PET-OMat-S (machine-learned potential) predicts that MgCd2HgSTe3 (Pm) has a G_VRH of 13.22 GPa, a Hill-averaged Young's modulus of 35.35 GPa, a Poisson's ratio (Hill) of 0.337, an aggregate compressional wave velocity VP of 3.158 km s⁻¹, a polycrystalline transverse sound velocity of 1.565 km s⁻¹ and a θD from elastic constants of 162.6 K.